DFT results

According to ωB97X-D3(BJ), gaseous Nb(NtBu)H (name: (tert-butylimido)hydridoniobium) has a Hirshfeld charge of the niobium atom of 0.46 e, a NtBu Hirshfeld charge of -0.26 e, a partial charge (Hirshfeld) of the lone H on central Nb of -0.20 e, an integrated spin density on the Nb atom (Hirshfeld partitioning) of 2.03, a Hirshfeld spin population of the tert-butylimido group of -0.05 and a Hirshfeld atomic spin population of the lone hydrogen atom on the central niobium of 0.02. According to ωB97X-D3(BJ), gaseous Nb(NtBu)(OH)2 (name: (tert-butylimido)dihydroxoniobium) has a Hirshfeld charge of the niobium atom of 0.75 e, a NtBu Hirshfeld charge of -0.30 e, a net Hirshfeld charge per coordinated OH group of -0.23 e, an integrated spin density on the Nb atom (Hirshfeld partitioning) of 0.98, a Hirshfeld spin population of the tert-butylimido group of 0.00 and a spin population of each hydroxido ligand (Hirshfeld) of 0.01. According to ωB97X-D3(BJ), gaseous Nb(OH)4⁻ (singlet, anion of: tetrahydroxoniobium) has a Hirshfeld charge of the niobium atom of 0.33 e, a minimum q_Hirshfeld among the OH ligands of -0.36 e and a maximum Hirshfeld charge among the hydroxo ligands of -0.31 e. According to ωB97X-D3(BJ), gaseous NbFCl3 (name: trichlorofluoroniobium) has a Hirshfeld charge of the niobium atom of 0.77 e, a Hirshfeld charge of the fluorine atom of -0.23 e, a min. signed Hirshfeld charge on one Cl atom of -0.18 e, a max. Hirshfeld charge on one Cl atom of -0.17 e, an integrated spin density on the Nb atom (Hirshfeld partitioning) of 0.79 and an integrated spin density on the F atom (Hirshfeld partitioning) of 0.03. According to ωB97X-D3(BJ), gaseous NbH2⁻ (quintet, anion of: niobium dihydride) has a Hirshfeld charge of the niobium atom of -0.40 e, a Hirshfeld charge per H atom of -0.30 e, an integrated spin density on the Nb atom (Hirshfeld partitioning) of 3.91 and a Hirshfeld spin on each H of 0.04. According to ωB97X-D3(BJ), gaseous Nb(NH2)2 (name: diamidoniobium) has a Hirshfeld charge of the niobium atom of 0.39 e, a stockholder (Hirshfeld) charge on each amido group of -0.20 e, an integrated spin density on the Nb atom (Hirshfeld partitioning) of 2.91 and a Hirshfeld spin population on each NH2 ligand of 0.05. At the ωB97X-D3(BJ) level, gaseous Nb(NtBu)Cl⁻ (quartet, anion of: (tert-butylimido)chloroniobium) (remark: a ground state's spin is unsure) shows a Hirshfeld charge of the niobium atom of 0.06 e, a NtBu Hirshfeld charge of -0.60 e, a Hirshfeld charge of the chlorine atom of -0.46 e, an integrated spin density on the Nb atom (Hirshfeld partitioning) of 2.94, a Hirshfeld spin population of the tert-butylimido group of 0.01 and an integrated spin density on the Cl atom (Hirshfeld partitioning) of 0.05. According to ωB97X-D3(BJ), gaseous NbMe⁻ (quartet, anion of: methylniobium) (remark: a ground state's spin is unsure) has a Hirshfeld charge of the niobium atom of -0.57 e, a methyl ligand Hirshfeld charge q(Me) of -0.43 e, an integrated spin density on the Nb atom (Hirshfeld partitioning) of 2.93 and a Hirshfeld spin population of the methyl group of 0.07. According to ωB97X-D3(BJ), gaseous NbEtF4⁺ (doublet, cation of: ethyltetrafluoroniobium) has a Hirshfeld charge of the niobium atom of 1.28 e, a charge on the ethyl moiety from Hirshfeld population analysis of 0.28 e, a Hirshfeld charge per F atom of -0.14 e, an integrated spin density on the Nb atom (Hirshfeld partitioning) of 0.16, a Hirshfeld spin population of the C2H5 ligand of 0.77 and a Hirshfeld spin on each F of 0.01. According to ωB97X-D3(BJ), gaseous NbBr5⁻ (doublet, anion of: niobium pentabromide) has a Hirshfeld charge of the niobium atom of 0.47 e, a min. signed Hirshfeld charge on one Br atom of -0.35 e, a max. Hirshfeld charge on one Br atom of -0.24 e, an integrated spin density on the Nb atom (Hirshfeld partitioning) of 0.82, a minimum Hirshfeld spin population on any Br atom of 0.01 and a maximum Hirshfeld spin population on a single Br atom of 0.06. At the ωB97X-D3(BJ) level, gaseous Nb(OH)2 (name: dihydroxoniobium) shows a Hirshfeld charge of the niobium atom of 0.46 e, a net Hirshfeld charge per coordinated OH group of -0.23 e, an integrated spin density on the Nb atom (Hirshfeld partitioning) of 2.96 and a spin population of each hydroxido ligand (Hirshfeld) of 0.02. At the ωB97X-D3(BJ) level, gaseous Nb(NH2)⁺ (quartet, cation of: amidoniobium) shows a Hirshfeld charge of the niobium atom of 1.03 e, a Hirshfeld charge of the amido ligand of -0.03 e, an integrated spin density on the Nb atom (Hirshfeld partitioning) of 2.98 and a Hirshfeld spin density on the amido ligand of 0.02. At the ωB97X-D3(BJ) level, gaseous NbF5(PH3)⁺ (doublet, in loosely held pieces, cation of: pentafluoro(phosphine)niobium) (remark: DFT may falsely share the charge between the ion's pieces) shows a Hirshfeld charge of the niobium atom of 1.22 e, a min. signed Hirshfeld charge on one F atom of -0.23 e, a max. Hirshfeld charge on one F atom of -0.18 e, an integrated spin density on the Nb atom (Hirshfeld partitioning) of 0.01, a minimum Hirshfeld spin population on any F atom of 0.00 and a maximum Hirshfeld spin population on a single F atom of 0.10. According to ωB97X-D3(BJ), gaseous NbFCl3⁺ (singlet, cation of: trichlorofluoroniobium) has a Hirshfeld charge of the niobium atom of 1.00 e, a Hirshfeld charge of the fluorine atom of -0.13 e and a Hirshfeld charge per Cl atom of 0.04 e. At the ωB97X-D3(BJ) level, gaseous NbO(NH2)⁻ (quartet, anion of: amidooxoniobium) (remark: a ground state's spin is unsure) shows a Hirshfeld charge of the niobium atom of -0.09 e, a Hirshfeld charge of the oxygen atom of -0.57 e, a Hirshfeld charge of the amido ligand of -0.35 e, an integrated spin density on the Nb atom (Hirshfeld partitioning) of 2.94, an integrated spin density on the O atom (Hirshfeld partitioning) of 0.00 and a Hirshfeld spin density on the amido ligand of 0.07. According to ωB97X-D3(BJ), gaseous NbF5(AsH3)⁻ (doublet, anion of: (arsine)pentafluoroniobium) has a Hirshfeld charge of the niobium atom of 0.68 e, a min. signed Hirshfeld charge on one F atom of -0.40 e, a max. Hirshfeld charge on one F atom of -0.32 e, a Hirshfeld charge on the arsine ligand of 0.11 e, an integrated spin density on the Nb atom (Hirshfeld partitioning) of 0.78 and a minimum Hirshfeld spin population on any F atom of 0.00. At the ωB97X-D3(BJ) level, gaseous NbS⁺ (triplet, cation of: niobium monosulfide) shows a Hirshfeld charge of the niobium atom of 1.07 e, a Hirshfeld charge of the sulfur atom of -0.07 e, an integrated spin density on the Nb atom (Hirshfeld partitioning) of 2.19 and an integrated spin density on the S atom (Hirshfeld partitioning) of -0.19. According to ωB97X-D3(BJ), gaseous NbOBr2⁻ (triplet, anion of: dibromooxoniobium) has a Hirshfeld charge of the niobium atom of 0.34 e, a Hirshfeld charge of the oxygen atom of -0.50 e, a Hirshfeld charge per Br atom of -0.42 e, an integrated spin density on the Nb atom (Hirshfeld partitioning) of 1.87, an integrated spin density on the O atom (Hirshfeld partitioning) of -0.02 and a Hirshfeld spin on each Br of 0.08. According to ωB97X-D3(BJ), gaseous NbCl5⁻ (doublet, anion of: niobium pentachloride) has a Hirshfeld charge of the niobium atom of 0.56 e, a min. signed Hirshfeld charge on one Cl atom of -0.37 e, a max. Hirshfeld charge on one Cl atom of -0.25 e, an integrated spin density on the Nb atom (Hirshfeld partitioning) of 0.81, a minimum Hirshfeld spin population on any Cl atom of 0.00 and a maximum Hirshfeld spin population on a single Cl atom of 0.06. At the ωB97X-D3(BJ) level, gaseous NbH⁺ (quartet, cation of: niobium monohydride) shows a Hirshfeld charge of the niobium atom of 1.13 e, a Hirshfeld charge of the hydrogen atom of -0.13 e, an integrated spin density on the Nb atom (Hirshfeld partitioning) of 2.97 and an integrated spin density on the H atom (Hirshfeld partitioning) of 0.03. At the ωB97X-D3(BJ) level, gaseous Nb(O)H (name: hydridooxoniobium) shows a Hirshfeld charge of the niobium atom of 0.59 e, a Hirshfeld charge of the oxygen atom of -0.40 e, a Hirshfeld charge of the hydrogen atom of -0.19 e, an integrated spin density on the Nb atom (Hirshfeld partitioning) of 2.02, an integrated spin density on the O atom (Hirshfeld partitioning) of -0.03 and an integrated spin density on the H atom (Hirshfeld partitioning) of 0.01. According to ωB97X-D3(BJ), gaseous Nb(SiH3)F4⁻ (doublet, anion of: tetrafluoro(silyl)niobium) has a Hirshfeld charge of the niobium atom of 0.67 e, a Hirshfeld partial charge on the silyl ligand of -0.29 e, a min. signed Hirshfeld charge on one F atom of -0.39 e, a max. Hirshfeld charge on one F atom of -0.30 e, an integrated spin density on the Nb atom (Hirshfeld partitioning) of 0.81 and a Hirshfeld spin population of the silyl group of 0.04. According to ωB97X-D3(BJ), gaseous Nb(NtBu)Br3⁻ (doublet, anion of: tribromo(tert-butylimido)niobium) has a Hirshfeld charge of the niobium atom of 0.49 e, a NtBu Hirshfeld charge of -0.38 e, a min. signed Hirshfeld charge on one Br atom of -0.38 e, a max. Hirshfeld charge on one Br atom of -0.35 e, an integrated spin density on the Nb atom (Hirshfeld partitioning) of 0.84 and a Hirshfeld spin population of the tert-butylimido group of -0.03. At the ωB97X-D3(BJ) level, gaseous Nb(NEt2)2⁺ (triplet, rearranged, cation of: bis(diethylamido)niobium) shows a Hirshfeld charge of the niobium atom of 0.69 e and an integrated spin density on the Nb atom (Hirshfeld partitioning) of 1.84. According to ωB97X-D3(BJ), gaseous Nb(NMe2)2⁺ (triplet, cation of: bis(dimethylamido)niobium) has a Hirshfeld charge of the niobium atom of 0.76 e, a Hirshfeld charge q(NMe2) of each dimethylamido ligand of 0.12 e, an integrated spin density on the Nb atom (Hirshfeld partitioning) of 1.92 and a Hirshfeld spin on each dimethylamide ligand of 0.04. According to ωB97X-D3(BJ), gaseous NbCl3⁻ (quartet, anion of: niobium trichloride) has a Hirshfeld charge of the niobium atom of 0.20 e, a Hirshfeld charge per Cl atom of -0.40 e, an integrated spin density on the Nb atom (Hirshfeld partitioning) of 2.71 and a Hirshfeld spin on each Cl of 0.10. At the ωB97X-D3(BJ) level, gaseous NbFCl4 (name: tetrachlorofluoroniobium) shows a Hirshfeld charge of the niobium atom of 0.81 e, a Hirshfeld charge of the fluorine atom of -0.24 e, a min. signed Hirshfeld charge on one Cl atom of -0.19 e and a max. Hirshfeld charge on one Cl atom of -0.12 e.